2H-tantalum ditelluride by DFT-LDA => D(E) averaged from about 0.2 eV below to about 0.2 eV above E_F 0.880 states/eV per atom
chalcopyrite AgGaS2 in I-42d, +3% biaxial strain in the (110) plane, other dimensions held by r²SCAN => strain-induced change in total energy 17.26 meV/atom, half-trace of the in-plane stress tensor (compression negative) 4.003 GPa